Calculated properties

Q: What does r2SCAN on HSE06 geometries give for Ca on Zr's site in monoclinic ZrO2 (P21/c) (charge -1, spin 1/2, about C1 symmetry, nucleus: Zr with 7 O at 2.03 to 2.31 Å, 4.55 Å from the atom with the most spin) (remark: this charge is never the stable one; the isotropic part is numerically unsure by about 3 MHz; the isotropic part lacks core polarization; in a test radical the isotropic part was over 25% off the all-electron value)?
A: The ⁹¹Zr isotropic hyperfine coupling constant is -0.30 MHz.